Calculated properties

Compound	Functional	Remark	Result
detachment of CH2CHCHCH from surface-bound Mo(CH2CHCHCH), with both CH2CHCHCH and Mo staying adsorbed, on Mo(110)	harmonic transition-state theory on r2SCAN+rVV10//rev-vdW-DF2	the same calculation in rev-vdW-DF2 missed its lab check on barriers	log10(kf/s⁻¹) at 200 °C 5.0; log10(kf/s⁻¹) at 300 °C 6.3; log10(kf/s⁻¹) at 400 °C 7.2; log10 of the reverse rate constant in s⁻¹ at 300 °C, per site at unit coverages 5.7
reaction Ru(EtCp)* + O* → Ru(cyclo[C(CH2CH3)CCHCHCH])* + OH* on Ru(10-15)	harmonic transition-state theory on RPBE//rev-vdW-DF2	the barrier may be far too high, as the path may not begin at the reactant's lowest pose	log10 of the site-normalized forward rate constant in s⁻¹ at unit coverages, 200 °C -2.4; log10 of the site-normalized forward rate constant in s⁻¹ at unit coverages, 300 °C 0.3; log10 of the site-normalized forward rate constant in s⁻¹ at unit coverages, 400 °C 2.3; log10 of the reverse rate constant in s⁻¹ at 300 °C, per site at unit coverages 5.6